{"formula": "AlSb (aluminum antimonide)", "sg": "F-43m", "xc": "N12-SX", "calculated smallest direct gap [eV]": 2.418, "experimental value": "smallest direct gap = 2.22 eV (zincblende)"}
{"formula": "Hf2CN", "sg": "I4_1/amd", "xc": "DFT-r2SCAN", "phonon-limited resistivity at 300 K [μΩ cm]": 11.8}
{"formula": "InGa4Sb3As2", "sg": "R3m", "xc": "DFT-HSE06", "formation energy [eV per atom]": -0.26}
{"formula": "Fe-Ir compound FeIr7", "sg": "Fm-3m", "case": "at a pressure of 10 GPa", "xc": "DFT-r2SCAN", "remark": "not the ground state", "magnetic moment [μB per atom]": 0.56}